Computed values

chalcopyrite magnesium silicon diphosphide (No. 122), V_P center by r²SCAN with HSE06 band edges → (3+/2+) CTL above the VBM 0.30 eV, (3+/2+) CTL below the CBM 1.70 eV, (2+/+) CTL above the VBM 0.33 eV, (2+/+) CTL below the CBM 1.67 eV, (+/0) CTL above the VBM 1.13 eV, (+/0) CTL below the CBM 0.87 eV